{"formula": "transfer of one chlorine atom from SiCl4* to the surface, leaving SiCl3*, on CoSi(100) (Co/Si-terminated, 3.4 preadsorbed CO/nm²)", "case": "1.17 nm² cell", "xc": "harmonic transition-state theory on r²SCAN+rVV10//rev-vdW-DF2", "remark": "the same calculation in rev-vdW-DF2 missed its lab check on clean surfaces' barriers; DFT didn't follow the whole path; the slab's lower magnetic state isn't used; may be too fast, as any rise to the separated fragments isn't counted", "log10 of the forward rate constant in s⁻¹ (200 °C)": 6.8, "log10 of the forward rate constant in s⁻¹ (300 °C)": 7.8, "log10 of the forward rate constant in s⁻¹ (400 °C)": 8.5}
{"formula": "gas-phase dissociation BBr3(NHMe2) → BBr3 + HNMe2", "xc": "r²SCAN-D4//ωB97X-D3(BJ)", "remark": "not checked against measurements", "bond dissociation energy at 0 K [eV]": 1.37}
{"formula": "gas-phase abstraction MoH2(EtCp)2 + CH3 → MoH2(cyclo[C(CH2CH2)CHCHCHCH])(EtCp) + CH4", "xc": "PBE0-D3(BJ)//ωB97X-D3(BJ)", "remark": "the same calculation in ωB97M-V missed its lab check on activation energies", "activation enthalpy at 298 K (from separated reactants, doublet path) [kJ/mol]": 42.1}
{"formula": "Ti5Si3", "sg": "P63/mcm", "case": "B trapped at a vacancy of Ti, the lowest of the inequivalent Ti sites, B next to 1 Si and 8 Ti, one Si atom moved from its own site to a site of Ti", "xc": "r²SCAN", "Bader charge of B [e]": -1.78, "Bader volume of B [Å³]": 15.8}
{"formula": "cubic yttrium oxide", "case": "hafnium replacing yttrium adjacent to zirconium replacing yttrium, charge 0, on the Y site with 6 O at 2.25 to 2.33 Å, atom: O with 1 Hf at 2.02 Å and 2 Y at 2.24 to 2.31 Å, 2.0 Å from the defect", "xc": "HSE06 ΔSCF on r²SCAN geometries", "remark": "such values missed their lab check", "core-level O 1s binding-energy shift (relative to the perfect crystal) [eV]": -0.17}
{"formula": "oxygen vacancy near the a-La2O3/a-HfO2 interface", "case": "2.3 Å into the amorphous La2O3 from interface 1, at a site bonded to 4 La", "xc": "HSE", "remark": "one site in one model; the glass itself may hold the carrier; not converged with the cell's size; this method missed its lab check", "transition level above valence band of amorphous La2O3 (-1/-2) [eV]": 4.49, "transition level below conduction band of amorphous La2O3 (-1/-2) [eV]": 0.23, "transition level above valence band of amorphous HfO2 (-1/-2) [eV]": 5.19, "transition level below conduction band of amorphous HfO2 (-1/-2) [eV]": 0.37}
{"formula": "rutile TiO2", "sg": "P42/mnm", "case": "Au on Ti's site, net spin 0 μB at charge -1 and 1 μB at charge -2", "xc": "r²SCAN", "remark": "depends on the cell's size; a lower state was found; this method missed its lab check", "transition level above valence band (-1/-2) [eV]": 1.62, "transition level below conduction band (-1/-2) [eV]": 0.60}
{"formula": "complex of a regular Si–Si bond and added F close to the Si(001)–SiO2 interface (structural model 2)", "case": "1.9 Å into the Si from interface 1", "xc": "HSE", "remark": "one site in one model", "net spin moment (charge state +1) [μB]": 0.00, "length of the F atom's shortest bond, to Si (charge state +1) [Å]": 1.768, "intrinsic atomic orbital (IAO) charge of the F atom (charge state +1) [e]": -0.46}
{"formula": "MoO2Br2* + SiH3* → MoO2Br* + SiH3Br* on Mo5Si3(110) (Si termination)", "xc": "harmonic transition-state theory on RPBE//rev-vdW-DF2", "remark": "a much lower path may exist; further bonds break past the saddle", "log10 of the forward rate constant in s⁻¹ (200 °C, per site at unit coverages)": -4.6, "log10 of the forward rate constant in s⁻¹ (300 °C, per site at unit coverages)": -1.4, "log10 of the forward rate constant in s⁻¹ (400 °C, per site at unit coverages)": 0.9, "log10 of the backward rate constant in s⁻¹ (300 °C, per site at unit coverages)": -1.7}
{"formula": "bare Si(001) slab with the (2×1) reconstruction", "case": "band of the symmetric N-H stretch of NH2 bonded to Ge (one mode per cell) at the reacting site after the step NH3(g) → NH2* + H* (at neighbouring atoms of two dimers in one row (bare Ge and bare Ge)), 2.4 nm² cell", "xc": "rev-vdW-DF2", "remark": "the product may have lower forms", "harmonic wavenumber [cm-1]": 3344}
{"formula": "4H-silicon carbide", "sg": "P6_3mc, No. 186", "case": "sulfur replacing carbon adjacent to a carbon self-interstitial, on the hexagonal site of C, net spin 1 μB at charge +1 and 0 μB at charge 0, in a metastable form at charge +1", "xc": "r²SCAN", "remark": "it has rearranged away from the named sites; such values missed their lab check", "relaxation energy (charge +1, from the geometry of charge 0) [eV]": 0.36, "Huang Rhys factor (charge +1, from the geometry of charge 0)": 7.0, "effective phonon energy (charge +1, along the +1/0 configuration coordinate) [meV]": 43, "relaxation energy (charge 0, from the geometry of charge +1) [eV]": 0.42, "Huang Rhys factor (charge 0, from the geometry of charge +1)": 7.6, "effective phonon energy (charge 0, along the +1/0 configuration coordinate) [meV]": 48}
{"formula": "a single Pt adatom on monolayer h-BN under 3% of biaxial tension", "xc": "r²SCAN+rVV10", "remark": "this method missed its lab check on barriers", "hopping diffusion barrier in the easiest direction [eV]": 0.715}
{"formula": "AlN(10-10) fully covered with Al–NH2 and N–H groups (one adsorbate per top-layer Al or N)", "case": "band of the antisymmetric Al-N stretch of NH bonded to three Al (2 modes per cell) at the reacting site after the step N-H* + N-Hf(NH2)3* → (N)2Hf(NH2)2* + NH3 (earlier: HfCl4 binds at N-H and loses Cl as HCl, then NH3 replaces the grafted group's Cl with NH2, releasing HCl (three times)), 0.9 nm² cell", "xc": "GGA-PBEsol", "remark": "the product may have lower forms; less sure, as it couples to atoms that were held", "harmonic wavenumber (intensity-weighted mean) [cm-1]": 673}
{"formula": "amorphous Si3N4 with 4.3 NH2 and 4.3 NH per nm²", "case": "etch step (*N)2SiF2 + HF(g) → (*N)SiF3 + *NH (HF breaking the Si-N back bond; once the site has reacted with 1 HF), at the Si that starts bonded to F at 1.59, F at 1.61, N at 1.73 and N at 1.75 Å, whose 1.73 Å bond breaks, 1.16 nm² cell", "xc": "rev-vdW-DF2//r²SCAN+rVV10", "remark": "not checked against measurements; a proton is already shared or passed in the adsorbed state; one patch of a glass that a learned potential made; one site of one small amorphous model; the surface is metastable, as it has a lower form", "adsorption energy before reaction (negative if bound) [eV]": -0.72}
{"formula": "gaseous PClBr2", "case": "name: dibromochlorophosphine", "xc": "binary-encounter-Bethe (BEB) theory on G0W0 levels//ωB97X-D3(BJ)", "remark": "this method missed its lab check", "peak total electron-impact ionization cross section [Å²]": 15.3}
{"formula": "GaN (10-10) surface, otherwise clean", "case": "reaction H2O(g) + Cl* → OH* + HCl(g) (exchange with a surface group; the molecule's H atom bonds to the surface group's Cl atom, and the rest of the molecule stays on the surface) at a surface Ga atom, a neighbouring N bears H, 1.32 nm² cell", "xc": "HSE06-D3(BJ)//r²SCAN+rVV10", "remark": "not checked against measurements", "adsorption energy before reaction (negative if bound) [eV]": -1.66, "reaction energy (from the separated reactants to the separated products) [eV]": 1.21}